According to DFT-HSE06, SrLaPSe in P4/mmm has a magnetic moment of 0.00 μB per atom. According to r2SCAN+rVV10, SnSb2I2 in P-3m1 has a volume of 38.0 Å³ per atom. At the r2SCANh level, Cu16GaB15S32 in P-4 shows a magnetic moment of 0.00 μB per atom. According to r2SCANh, Tl3Cu7Mg16Al6Se32 in P-42m has a calculated band gap of 1.59 eV. According to r2SCAN+rVV10, Al2Te2Se in Cc has a density of 4.31 g/cm³, an energy above competing phases of 19 meV/atom and a cohesive energy of 3.71 eV/atom. According to DFT-r2SCAN, YAlO3 in R-3c has a formation energy of -3.61 eV per atom. In the lab, YAlO3 (perovskite, Pnma) shows a formation enthalpy of -1813.4 kJ/mol (298 K). At the r2SCAN+rVV10 level, As9S7 in P1 shows a formation energy of -0.12 eV per atom. According to DFT-r2SCAN, Th5N4H8 in C2/m has a density of 8.95 g/cm³ and a cohesive energy of 5.14 eV/atom.